{"compound": "gamma-TiH", "space_group": "P42/mmc", "method": "optB88-vdW//rev-vdW-DF2", "remark": "not checked against measurements", "free energy of formation at 200 °C from solid titanium and H2 gas at 1 bar, with harmonic phonons [eV atom⁻¹]": -0.191, "free energy of formation at 300 °C from solid titanium and H2 gas at 1 bar, with harmonic phonons [eV atom⁻¹]": -0.155, "free energy of formation at 400 °C from solid titanium and H2 gas at 1 bar, with harmonic phonons [eV atom⁻¹]": -0.118}
{"compound": "bare NiSi(010), in the setting Pnma, whose b is the shortest axis", "system": "reaction RuO4 → RuO3* + O*, 1.13 nm² cell, gas at 10 Pa", "method": "transition-state theory on optB88-vdW//r²SCAN+rVV10", "remark": "r2SCAN+rVV10 missed its lab check on sticking probabilities; a higher saddle may lie on the way; a structure isn't fully relaxed; other bonds change too; the slab has a lower form", "base-10 logarithm of the reverse rate coefficient in s⁻¹ at 250 °C": -0.7, "log10 of the reactive sticking coefficient at 250 °C": 0.0}
{"compound": "amorphous ternary oxide containing gallium and zinc in a mole ratio of 1 to 2", "system": "O atom (bonded to 3 Ga and 1 Zn; 2.57 Å from the defect) at an O vacancy (charge 0; the missing O was bonded to 2 Ga and 1 Zn; nearest metals Ga at 1.5 Å, Ga at 1.6 Å, Zn at 2.0 Å, Zn at 2.7 Å and Zn at 3.6 Å)", "method": "HSE06 on r²SCAN geometries", "remark": "such values missed their lab check; a learned potential made the glass", "¹⁷O quadrupole coupling constant (C_Q) [MHz]": -3.08}
{"compound": "RuAl(110) (clean surface)", "system": "surface Ru atom (bonded to 6 Al and 4 Ru, and to F of the adsorbate; level with the adsorbate-free surface's top heavy atom; one of 3 alike) beside reacted SF4 (split into FS (on Ru), F (on Al) and 2 × F (on Al and Ru)), adsorbate coverage of 1.00 per nm²", "method": "r²SCAN ΔSCF on r²SCAN+rVV10 geometries", "remark": "its lab check passed, but had no case like this; its calibration, in a metal, may not carry over; other products may be lower", "Ru 3d5/2 binding energy (referenced to the Fermi level, calibrated to one measured line) [eV]": 278.47}
{"compound": "Al-doped, O-deficient anatase TiO2 (2 Al_Ti + 1 V_O in 16 f.u.)", "system": "one special quasirandom structure, stress-free, space group P1, ideal anatase axes ordered a ≤ b, monodomain, fixed strain, T = 0 K", "method": "r²SCAN+rVV10 with PBEsol's Born charges and ε∞", "remark": "this method missed its lab check", "isotropic average of the static dielectric tensor": 34.7, "a-axis static dielectric constant": 39.8, "static dielectric constant along b": 41.7, "static dielectric constant along c": 22.5}
{"compound": "alpha-Al2O3", "system": "In on the Al site, defect charge -2, In in a relaxed off-site position, scattering by free carriers excluded, 1e20 defects per cm³", "method": "PBEsol (partly with r²SCAN force constants) + T-matrix and Boltzmann transport", "remark": "the same calculation in r2SCAN missed its lab check on dopants that give free carriers; the defect's scattering is probably a little low", "mean phonon scattering rate at 2 THz due solely to defect-induced IFC changes [ns⁻¹]": 1.7, "mean phonon scattering rate at 3 THz due solely to defect-induced IFC changes [ns⁻¹]": 8.1, "mean phonon scattering rate at 4 THz due solely to defect-induced IFC changes [ns⁻¹]": 26, "mean phonon scattering rate at 6 THz due solely to defect-induced IFC changes [ns⁻¹]": 260, "mean phonon scattering rate at 8 THz due solely to defect-induced IFC changes [ns⁻¹]": 200, "mean phonon scattering rate at 12 THz due solely to defect-induced IFC changes [ns⁻¹]": 260}
{"compound": "monoclinic HfO2", "system": "interstitial Rh, charge state +3", "method": "r2SCAN meta-GGA", "remark": "such values missed their lab check, which had only other elements; the frozen core may make Hf's shifts 10 to 20% too large", "mean initial-state Hf 4f binding energy shift of 2 atoms at 2.6 Å from the defect centre, relative to the pristine crystal [eV]": 0.60, "mean initial-state Hf 4f binding energy shift of 2 atoms at 3.0 Å from the defect centre, relative to the pristine crystal [eV]": 0.78, "mean initial-state Hf 4f binding energy shift of 2 atoms at 3.3 Å from the defect centre, relative to the pristine crystal [eV]": 0.56}
{"compound": "the gas-phase reaction Si(CH3)2(N(CH3)2)2 + Si(O)(OSiH3)3 → Si(CH3)2(N(CH3)2)(N(CH2)(CH3)) + Si(OH)(OSiH3)3", "system": "second reactant: a molecular model of a non-bridging oxygen, which is an Si-O radical; surface modeled: silica", "method": "PBE0-D3(BJ)//ωB97X-D3(BJ)", "remark": "not checked against measurements", "enthalpy of reaction at 298 K [kJ mol⁻¹]": -128.3}
{"compound": "gaseous CFI", "system": "name: fluoroiodomethylene", "method": "binary-encounter-Bethe (BEB) theory on Hartree-Fock orbitals with an ωB97M-V threshold", "remark": "not checked against measurements", "total electron-impact ionization cross section at 70 eV [Å²]": 7.52, "total electron-impact ionization cross section at 100 eV [Å²]": 7.20, "total electron-impact ionization cross section at 200 eV [Å²]": 5.63, "total electron-impact ionization cross section at 500 eV [Å²]": 3.30, "total electron-impact ionization cross section at 1000 eV [Å²]": 2.00}
{"compound": "gas-phase dissociative ionization e⁻ + Hf(NMe2)(OMe) → Hf(NMe2)⁺ + OCH3 + 2 e⁻", "method": "r²SCAN-D4//ωB97X-D3(BJ)", "remark": "not checked against measurements", "thermochemical threshold at 0 K [eV]": 10.73}
{"compound": "In-Ga-Zn oxide (amorphous, 3:1:1 metal atomic ratio)", "system": "In atom (bonded to 5 O; 2.95 Å from the defect) at interstitial H (charge -1; as a hydroxyl; nearest metals In at 2.4 Å, In at 2.5 Å, In at 2.9 Å, Ga at 2.9 Å and Ga at 3.3 Å)", "method": "r2SCAN meta-GGA", "remark": "such values missed their lab check, which had only other elements; a learned potential made the glass; metals trap two of the electrons, and in HSE06 such forms are almost never as stable as charge +1", "quadrupole coupling constant C_Q of ¹¹⁵In [MHz]": 161, "asymmetry parameter of the nuclear quadrupole interaction": 0.13}
{"compound": "hydrogenated amorphous silicon carbonitride (SiCN:H) with 39% H (modelled as Si36N22C28H54)", "system": "one Ar atom, at one cell's bottleneck, centred 2.05 Å from the nearest atom of the undisturbed glass, closest contact Ar to H 2.21 Å", "method": "r²SCAN+rVV10", "remark": "the glass is a bond-switching model", "diffusion jump length λ [Å]": 5.4, "Δr_max of the glass atoms (initial to final state of the jump) [Å]": 0.7, "Em of that single hop from its higher-energy site (coarser settings) [eV]": 0.67, "barrier height of that single hop above the lower of its two minima, at coarser numerical settings [eV]": 0.75}